Computed values

Within HSE06 with spin–orbit coupling, the AlN/Al0.9375In0.0625N interface, pseudomorphic on Al0.5625Ga0.4375N(0001) (remark: this method failed a lab check: barrier for holes) is found to have a band offset VBM(first layer) − VBM(second layer) of -0.00643 eV.

Within HSE06 with spin–orbit coupling, the InAs/Mg0.5Cd0.5Se interface, pseudomorphic on InAs(110) is found to have a band offset VBM(first layer) − VBM(second layer) of 1.26 eV, a computed bandgap of the first layer of 0.300 eV and a computed bandgap of the second layer of 2.27 eV.

Within a dielectric-dependent hybrid with spin–orbit coupling, the β-Ga2O3/β-AlGaO3 interface, pseudomorphic on β-AlGaO3(−201) (remark: this method failed a lab check: barrier for holes) is found to have a band offset VBM(first layer) − VBM(second layer) of 0.221 eV.

Within a dielectric-dependent hybrid with spin–orbit coupling, the β-Ga1.5Al0.5O3/β-AlGaO3 interface, pseudomorphic on β-Ga2O3(010) (remark: this method failed a lab check: barrier for holes) is found to have a band offset VBM(first layer) − VBM(second layer) of 0.0777 eV.

β-Al1.5In0.5O3/β-Al0.5In0.5GaO3 on β-Al0.75In0.25GaO3(−201) was studied in a dielectric-dependent hybrid with spin–orbit coupling (remark: this method failed a lab check: barrier for holes), where its band offset VBM(first layer) − VBM(second layer) equals -0.452 eV.

Within HSE06 with spin–orbit coupling, In0.25Ga0.75As/ZnSe on Ge(110) is found to have a band offset VBM(first layer) − VBM(second layer) of 1.10 eV, a computed bandgap of the first layer of 0.977 eV and a computed bandgap of the second layer of 2.32 eV.

Within HSE06 with spin–orbit coupling, the Ge/Al0.9375Ga0.0625As0.5P0.375Sb0.125 interface, pseudomorphic on Ge(110) is found to have a band offset VBM(first layer) − VBM(second layer) of 0.981 eV, a computed bandgap of the first layer of 0.716 eV and a computed bandgap of the second layer of 1.63 eV.

Within HSE06 with spin–orbit coupling, GaAs/ZnSe on GaAs(110) is found to have a band offset VBM(first layer) − VBM(second layer) of 0.945 eV, a computed bandgap of the first layer of 1.30 eV and a computed bandgap of the second layer of 2.32 eV. When the interface of GaAs with ZnSe is measured, the valence band offset is 0.96 eV (in size, ZnSe deposited on GaAs at 300 C).

KTa0.5Nb0.5O3/CaZrO3 on SrZrO3(001) was studied in a dielectric-dependent hybrid with spin–orbit coupling, where its band offset VBM(first layer) − VBM(second layer) equals 0.648 eV, its computed bandgap of the first layer equals 3.05 eV and its computed bandgap of the second layer equals 5.98 eV.

the AgNbO3/CaHfO3 interface, pseudomorphic on CaHfO3(001) was studied in a dielectric-dependent hybrid with spin–orbit coupling, where its band offset VBM(first layer) − VBM(second layer) equals 1.21 eV, its computed bandgap of the first layer equals 2.25 eV and its computed bandgap of the second layer equals 6.70 eV.

the PbZrO3/BiScO3 interface, pseudomorphic on BiScO3(001) was studied in a dielectric-dependent hybrid with spin–orbit coupling, where its band offset VBM(first layer) − VBM(second layer) equals 0.0282 eV, its computed bandgap of the first layer equals 3.34 eV and its computed bandgap of the second layer equals 3.49 eV.

the β-Al1.25In0.25Ga0.5O3/β-Ga0.75Al1.25O3 interface, pseudomorphic on β-Ga0.75Al1.25O3(−201) was studied in a dielectric-dependent hybrid with spin–orbit coupling (remark: this method failed a lab check: barrier for holes), where its band offset VBM(first layer) − VBM(second layer) equals 0.304 eV.